According to DFT-PBEsol, triclinic ordered ZnTe0.5S0.25Se0.25 in #1 has a density of 5.406 g/cm^3, an average nearest-neighbor distance of 2.442 Å, a lattice parameter a of 8.169 Å, a unit-cell parameter b of 8.169 Å and a c lattice constant of 9.140 Å.